DFT results

hexagonal tantalum disilicide in P6_222, 0.2 at% Ta above stoichiometry / r²SCAN + dilute-defect thermodynamics (remark: this method missed its lab check on diffusion in compounds; a lower path may exist) / in-plane (⟂ c) effective diffusion activation energy at 300 °C, Ta vacancy mechanism, including formation and migration terms: 9.49 eV / Q_eff ⊥ c (300 °C, Si antisite-vacancy pair, formation + migration): 14.93 eV / effective activation energy for divacancy-mediated diffusion in the basal plane at 300 °C (formation + migration): 7.90 eV / in-plane (basal) effective diffusion activation energy for interstitial Ta at 300 °C, sum of formation and migration energies: 5.94 eV